Computed values

Calculations on Pd2AgSn (space group Fm-3m) with hybrid DFT (HSE06) yield an E_f of -0.53 eV per atom.

Calculations on Zn2In2O5 (space group R3m) with DFT (LDA) yield an atomic volume of 12.6 Å^3/atom.

Calculations on Ti2Sn3C5 (space group P3m1) with DFT (r2SCAN) yield a theoretical density of 5.782 g/cc, an average nearest-neighbour interatomic distance of 2.095 angstrom, an a of 3.547 angstrom, a length of lattice vector c of 13.49 angstrom and a Sn-site bond length averaged over the 4 nearest neighbours of 2.179 angstrom.

With SevenNet-0 (machine-learned potential), we obtain for Fe7Pd (space group Im-3m) a polycrystalline longitudinal sound velocity of 5.544 km/s, a transverse elastic wave velocity in the polycrystal of 2.612 km/s and a Debye temperature from elastic constants of 381.5 K.

Calculations on YInSc2Te2 (space group P4mm) ((001) plane strained biaxially by +1.6%) with r2SCAN+rVV10 yield an electronic DOS in a window of about ±0.2 eV centered on the Fermi energy of 0.869 states/eV per atom.

Calculations on KInS2 (space group I-4m2) with DFT (PBEsol) yield a Debye temperature from elastic constants of 232.1 K.

Calculations on CuAu2NiIn (space group P3m1) (on the lattice of CuAu2AgIn) with DFT (PBEsol) (remark: without LO-TO splitting) yield a top zone-centre optical mode of 189 cm^-1.

Calculations on Mg2Co3Ga (space group R-3m) ((0001) plane strained biaxially by +2%, remaining dimensions unchanged) with DFT (PBEsol) yield a frequency of the lowest Γ-point optical mode (negative values denote imaginary frequencies) of 131.9 cm^-1.

Calculations on La2OSeF2 (space group R-3m) with DFT (PBEsol) yield a Debye temperature from elastic constants of 347.1 K.

Calculations on HfRhCuAl (space group F-43m) with MACE-MPA-0 (machine-learned potential) (remark: without LO-TO splitting) yield a top zone-centre optical mode of 251 cm^-1.

With DFT (PBEsol), we obtain for BeZn2SeTe2 (space group P63mc) an elastic stiffness coefficient c13 of 30.38 GPa, an elastic stiffness coefficient c33 of 124.3 GPa, an elastic stiffness coefficient c44 of 23.36 GPa, a Poisson's ratio (Hill) of 0.284, a polycrystalline longitudinal sound velocity of 4.191 km/s and a transverse elastic wave velocity in the polycrystal of 2.303 km/s.

Calculations on MgCdS2 (space group R3m) with DFT (PBEsol) yield an E_f of -1.02 eV per atom.

Calculations on Au2HgSnSSe3 (space group Cm) with PET-OMAD-S (machine-learned potential) yield an atomic volume of 25.5 Å^3/atom.

Calculations on Cu2CaSnSSe3 (space group Cm) with hybrid DFT (HSE06) yield a CBM effective mass of 0.20 mₑ.

Calculations on SiSb2Se4 (space group R-3m) with r2SCAN+rVV10 yield a theoretical density of 5.547 g/cc, an average nearest-neighbour interatomic distance of 2.764 angstrom, an a of 3.972 angstrom, a length of lattice vector c of 38.61 angstrom and a mean first-shell distance ⟨R⟩ for the Se site of 2.842 angstrom.

Calculations on SrAg2GaIn (space group Imm2) with r2SCAN+D3(BJ) yield an electronic DOS in a window of about ±0.2 eV centered on the Fermi energy of 0.428 states/eV per atom.

Calculations on NbCo2Cu (space group Fm-3m) ((001) plane strained biaxially by +1.5%) with AM05 yield an electronic DOS in a window of about ±0.2 eV centered on the Fermi energy of 0.382 states/eV per atom, a ⟨vF⟩ of 3.514 10⁵ m/s, an energy difference ΔE with respect to the unstrained lattice of 2.470 meV per atom and an average in-plane stress (σxx + σyy)/2 (tensile > 0) of 2.249 GPa.

With BLYP, we obtain for Ge3Pb3C2 (space group Cm) (remark: doubtful: it relaxed to a cell whose proportions differ from the given one's by over 8%) an atomic volume of 26.5 Å^3/atom.

Calculations on YCuMnGe2 (space group I-4m2) with DFT (r2SCAN) yield a frequency of the lowest Γ-point optical mode (negative values denote imaginary frequencies) of 93.50 cm^-1.

Calculations on GeF4 (space group I-43m) (at 1 GPa) with HSE06+BSE yield an Eb (lowest direct exciton) of 3.324 eV, an optical gap (lowest bright exciton) of 5.671 eV and a real part of the complex refractive index at 589 nm with excitonic effects of 1.445.

With hybrid DFT (HSE06), we obtain for ScTiGe (space group P4/nmm) an atomic volume of 18.5 Å^3/atom.

With hybrid DFT (HSE06), we obtain for WTiAl10 (space group P312) an electronic DOS in a window of about ±0.4 eV centered on the Fermi energy of 0.389 states/eV per atom.

With DFT (r2SCAN), we obtain for Mg2ZnCdSe4 (space group Cm) a theoretical density of 4.333 g/cc, an average nearest-neighbour interatomic distance of 2.524 angstrom, an a of 13.92 angstrom, a lattice parameter b of 4.183 angstrom, a length of lattice vector c of 7.249 angstrom and an angle between the a and c axes of the conventional cell of 100.0 deg.

Experimentally, unstrained SiC (cubic, F-43m) has a smallest direct gap of 6.0 eV (300 K). With hybrid DFT (HSE06), we obtain for SiC (carborundum) (space group P-6m2) (-3% strain along the [0001] axis, no transverse cell relaxation) a calculated lowest direct bandgap of 2.738 eV.

Calculations on Al2PAsO8 (space group Cmmm) with DFT (PBEsol) yield an atomic volume of 8.6 Å^3/atom.

With SevenNet-0 (machine-learned potential), we obtain for Sn4CdS3Se2 (space group I4mm) an atomic volume of 25.8 Å^3/atom.

Calculations on CdGeBi2 (space group I-42d) with DFT (r2SCAN) yield a theoretical density of 7.185 g/cc, an average nearest-neighbour interatomic distance of 2.797 angstrom, an a of 6.623 angstrom, a length of lattice vector c of 12.71 angstrom and a Ge-site bond length averaged over the 4 nearest neighbours of 2.762 angstrom.

With PET-OMat-S (machine-learned potential), we obtain for KHI2 (space group I4/mcm) ((001) plane strained biaxially by +3%) a frequency of the lowest Γ-point optical mode (negative values denote imaginary frequencies) of 28.11 cm^-1.

With hybrid DFT (HSE06), we obtain for PtCuS2 (space group Pmna) an electronic DOS in a window of about ±0.2 eV centered on the Fermi energy of 0.245 states/eV per atom.

Calculations on Y2Fe2Ga (space group Immm) with SevenNet-0 (machine-learned potential) (remark: doubtful: it relaxed to a cell whose proportions differ from the given one's by over 8%) yield an E_f of -0.27 eV per atom.

Calculations on Ba2Sr2AsSbBr2 (space group P2/m) with DFT (PBEsol) yield a CBM effective mass of 0.39 mₑ.

Calculations on CrAu5 (space group Cmmm) ((001) plane strained biaxially by -0.75%) with DFT (r2SCAN) yield an electronic DOS in a window of about ±0.4 eV centered on the Fermi energy of 0.312 states/eV per atom, a highest zone-center phonon frequency of the computed cell of 184.4 cm^-1 and a maximum atom-resolved spin moment of 3.954 Bohr magnetons.